DFT results

4H-SiC, complex formed by vanadium replacing Si and F at an interstitial site, 4H polytype, charge -2, spin 1, on the hexagonal site of Si, about Cs symmetry, nucleus: Si with 1 F at 1.86 Å and 4 C at 1.88 to 1.95 Å, 3.08 Å from the atom with the most spin, mean of 2 alike by PBEsol on HSE06 geometries => net spin on the atom (in its Voronoi cell) 0.014 electrons
aqueous half-reaction [Cu(C6H6NO6)(H2O)2]⁻ + e⁻ ⇌ [Cu(C6H6NO6)(H2O)]²⁻ + H2O, ligand, in any protonation state: nitrilotriacetate by PBE0-D3(BJ)/SMD//B3LYP-D4 with no outer waters and a literature proton hydration energy (remark: the same calculation in ωB97M-V/SMD missed its lab check; the method's mean absolute error on like measurements is 0.38 V) => standard reduction potential vs SHE -0.51 V